Simulation summary

crystal	symmetry	case	theory	remark	result
free-standing Hf0.5Zr0.5O2 slab (parent phase: polar orthorhombic Pca21, orientation: (011), cation layers: 8)	-	polar c axis, alternating Hf and Zr planes, 1×2 supercell, 3 F⁻ adsorbed on the positive surface and 3 O replaced by F on the negative surface per 75 Å² cell	r2SCAN+rVV10	not checked against measurements; includes the effect of the field from its faces' net charge; it may have no barrier to the lower form; only metastable	energy above the lowest structure found for this film 9 meV per cation
wurtzite gallium nitride	-	Mg replacing Ga neighboring Fe replacing Ga, most stable geometry for each charge state	DD-r2SCAN	not checked against measurements	relaxation volume (charge 0) 3.1 Å³; slope of the formation energy with tensile biaxial strain in the (001) plane (charge 0) -105 meV/%; slope of the formation energy with tensile strain under uniaxial stress along [100] (charge 0, minimum over orientations) -49 meV/%; slope of the formation energy with tensile strain under uniaxial stress along [100] (charge 0, maximum over orientations) -29 meV/%
Si0.5Ge0.5(100)-(2×1), with one H on each dimer atom	-	C atom (in C12H15Ru; bonded to H and 2 C; one of 3 alike) of reacted (benzene)(1,3-cyclohexadiene)ruthenium (turned into C12H15Ru (with H from the slab, on Si)), coverage 0.82 per nm²	r2SCAN ΔSCF on r2SCAN+rVV10 geometries	not checked against measurements; one random arrangement of the alloy; other products may be lower; less sure, as electrons probably drifted into a level that the hole pulls down	core-level C 1s binding-energy shift (relative to C bonded to H, 2 C and Ru in gaseous Ru(C6H6)(chd), a mean over 6 such atoms) -0.86 eV; final-state (screening) part of the C 1s shift (relative to C bonded to H, 2 C and Ru in gaseous Ru(C6H6)(chd), a mean over 6 such atoms) -1.49 eV
*Mo(CH3)Cl3 + *H → *MoCl3 + *CH4 on Mo(111)	-	-	RPBE//rev-vdW-DF2	only an estimate, as no saddle converged; further bonds break past the saddle	activation barrier from the separately adsorbed reactants 0.58 eV
Si(001)-(2×1):H at −3.0% in-plane strain	-	neutral In atom on Si's site, cell area 2.22 nm²	r2SCAN+rVV10	-	Hirshfeld charge of the In atom (in the top atomic layer) 0.19 e; Hirshfeld charge of the In atom (in the second atomic layer) 0.10 e; Hirshfeld charge of the In atom (in the third atomic layer (between the dimer rows)) 0.11 e; Hirshfeld charge of the In atom (in the third atomic layer (under a dimer row)) 0.10 e; Hirshfeld charge of the In atom (in the fourth atomic layer (between the dimer rows)) 0.10 e; Hirshfeld charge of the In atom (in the fourth atomic layer (under a dimer row)) 0.09 e
amorphous In-Ga-Zn-O (In:Ga:Zn = 1:1:2)	-	Ga atom (bonded to 4 O; 2.33 Å from the defect) at interstitial H (charge -1; as a hydroxyl; nearest metals Ga at 2.3 Å, Ga at 2.4 Å, In at 2.8 Å, In at 2.8 Å and Zn at 2.9 Å)	HSE06 on r2SCAN geometries	such values missed their lab check; a learned potential made the glass; it may ionize in a larger cell; metals trap two of the electrons, and in HSE06 such forms are almost never as stable as charge +1; includes a lasting rearrangement of the glass	quadrupole coupling C_Q of ⁷¹Ga -10.8 MHz
Ga7AlAs8	F-43m	Na on Ga's site, an ordered alloy, on the 24g site with 4 As neighbours at a mean 2.46 Å, with the pure elements as reservoirs	r2SCAN with HSE06 band edges	a lower state may be missing; not checked against measurements	formation energy with Fermi level in mid gap 2.08 eV; most stable charge with Fermi level in mid gap -2 e
reaction SiHCl3* → SiCl3* + H* on Si-terminated PtSi(011) (axes b < a < c) precovered with 15.8 Si per nm²	-	supercell area of 1.58 nm²	RPBE//rev-vdW-DF2	the saddle has no imaginary mode on a rigid slab; the search may have missed a lower arrangement of the layer; the reactant is unbound in this method, so this means little	activation barrier from the adsorbed reactant 1.07 eV
silicon-I	-	substitutional Te atom neighboring a substitutional Bi atom, net spin moment: 0 μB for charge +1, 1 μB for charge 0	DD-r2SCAN + one-dimensional multiphonon theory with HSE06 coupling	it has rearranged away from the named sites; from an extrapolated curve; near or past the s-wave limit, so it only shows fast capture; such values missed their lab check badly, and real capture can be far faster	direct multiphonon capture cross-section at 300 K (electron capture at charge +1) 4.5e-14 cm²
reaction Ru(CH2CHCH2)2(cod)* → Ru(CH2CHCH2)(CH2CCH2)(cod)* + H* on Ru(0001) precovered with 7.5 NH per nm²	-	1.59 nm² cell, cod: 1,5-cyclooctadiene	rev-vdW-DF2	this method missed its lab check on clean surfaces' barriers; the layer has a lower arrangement that the search missed	activation barrier from the adsorbed reactant 0.62 eV
gaseous Cu(N2)	-	name: (dinitrogen)copper	binary-encounter-Bethe (BEB) theory on G0W0 levels//ωB97X-D3(BJ)	not checked against measurements	total electron-impact ionization cross section at 50 eV 7.01 Å²; total electron-impact ionization cross section at 70 eV 7.53 Å²; total electron-impact ionization cross section at 100 eV 7.62 Å²; total electron-impact ionization cross section at 200 eV 6.78 Å²; total electron-impact ionization cross section at 500 eV 4.62 Å²; total electron-impact ionization cross section at 1000 eV 3.03 Å²
zinc-blende ZnTe	-	Sn replacing Zn, charge-neutral defect, Sn relaxed from the lattice site to an interstitial-like position next to a vacancy	r2SCAN + T-matrix and Boltzmann transport	this method missed its lab check	lattice thermal conductivity at 300 K (1e17 defects/cm³) 18.1 W/(m K); lattice thermal conductivity at 300 K (1e18 defects/cm³) 17.7 W/(m K); lattice thermal conductivity at 300 K (1e19 defects/cm³) 15.3 W/(m K); lattice thermal conductivity at 300 K (1e20 defects/cm³) 8.25 W/(m K); lattice thermal conductivity at 300 K (1e21 defects/cm³) 3.01 W/(m K)
AlN (10-10) slab with every top Al bonded to one OH and every top N to one H, after swapping 4.3 OH/nm² for Br	-	reaction OH(surface) + HBr(g) → Br(surface) + H2O(g), 0.93 nm² supercell	HSE06//r2SCAN+rVV10	not checked against measurements; the starting surface has a lower form	mean reaction energy (from zero up to this coverage) 0.02 eV; mean reaction energy (from 2.2 per nm² up to this coverage) 0.15 eV
amorphous SiO2 with 1.4 free OH groups per nm²	-	one impact of a neutral 50 eV Ar atom, incident at 55° from the normal, on a line that passes 1.36 Å from O 3.6 Å below the top and 1.60 Å from O 4.2 Å below the top, slab at 0 K, depths below the host's highest atom, negative above it	r2SCAN molecular dynamics	the total energy wasn't well conserved; one trajectory, not a mean; a learned potential made the glass	gain in potential energy (at 26 fs) 0.39 eV; gain in potential energy (at 30.2 fs) 0.38 eV; gain in potential energy (at 55.5 fs) 3.91 eV; gain in potential energy (at 74.7 fs) 20.65 eV; gain in potential energy (at 85.9 fs) 19.98 eV; gain in potential energy (at 301.3 fs) 19.52 eV
clean m-HfO2(001)	-	O atom (bonded to C, and to Hf of the surface) of intact adsorbed HCOOH, θ = 0.95 nm⁻²	HSE06 ΔSCF on r2SCAN+rVV10 geometries	its lab check passed, but had no case like this; the surface is metastable, as it has a lower form; at best metastable, as a reacted form is lower; a bond of the surface opens	core-level O 1s binding energy (from the vacuum level of the adsorbate-free surface, calibrated to one measured line) 537.39 eV; core-level O 1s binding-energy shift (relative to the substrate's own line) 1.34 eV
ZnF2 surface with (110) orientation	-	reaction Zn* + 2 F* + CH3COOH(g) → Zn vacancy + ZnF(CH3COO)(g) + HF(g) at a top Zn atom (originally bonded to 5 F), 1.65 nm² supercell	ωB97M-V//r2SCAN+rVV10	r2SCAN+rVV10 missed its lab check on which materials etch	overall reaction energy per atom removed 3.63 eV